Fe1 Si2 (C2/m, monoclinic); r²SCAN; computed Eg 0.00 eV [experiment: Fe1 Si2 (β, orthorhombic, Cmce): band gap = 0.87 eV (298 K, direct)]
Fe3 O12 Sr4 Zr1 (P4/mbm, tetragonal); r²SCAN+U; magnetic moment per atom 0.60 μB/atom
Ga1 Ni2 Zn1 (Fm-3m, cubic); r²SCAN; computed Eg 0.00 eV
H1 Sb1 Ti3 (P6₃/mmc, hexagonal); r²SCAN; ΔHf -0.46 eV per atom
Br4 Pb1 Tl2 (Pbam, orthorhombic); r²SCAN+rVV10; ΔHf -0.98 eV per atom
F6 K1 Mo1 V1 (Ima2, orthorhombic); r²SCAN+U; ρ 3.09 g/cm3; energy relative to competing phases 44 meV atom⁻¹
FeCo2Pd (Fm-3m); r²SCAN; cell volume per atom 12.5 Å^3/atom
Cr1 Li1 Na1 O4 (I2₁2₁2₁, orthorhombic); r²SCAN; magnetic moment per atom 0.00 μB/atom
Li2FeSiO4 (Pmn21); r²SCAN+U; ρ 3.27 g/cm3; energy relative to competing phases -24 meV atom⁻¹
Mo2 Si6 W1 (I4/mmm, tetragonal); r²SCAN; magnetic moment per atom 0.00 μB/atom
Be1 P1 V2 (P2₁/m, monoclinic); r²SCAN; ρ 5.24 g/cm3; energy relative to competing phases 9 meV atom⁻¹; cohesive energy of the solid 4.81 eV per atom; electronic density of states at the Fermi level N(EF) 0.58 per eV per atom
I3 Mn1 P1 Zn2 (Pmm2, orthorhombic); r²SCAN; ΔHf -0.56 eV per atom